Calculations on D022 NbPd3 (space group I4/mmm) (at 8 GPa) with mBEEF yield a density of states within about 0.2 eV of the Fermi level of 0.416 states/eV per atom and a mean Fermi velocity of 4.933 10⁵ m/s.

Calculations on epsilon-Ag3Sn with r2SCAN yield a density of states within about 0.2 eV of the Fermi level of 0.272 states/eV per atom.